{"formula": "Lu3TaO7", "sg": "C222_1", "case": "Ti on the Lu site (7-fold site), 1 in 12", "xc": "r2SCAN", "total magnetization of the cell [Bohr magnetons]": 1, "largest local spin magnetic moment μ_spin [Bohr magnetons]": 0.695}
{"formula": "corundum-type V2O3", "sg": "R-3c", "case": "Zr substituting for V, 1 in 16", "xc": "HSE06", "total magnetization of the cell [Bohr magnetons]": 31, "largest local spin magnetic moment μ_spin [Bohr magnetons]": 1.963}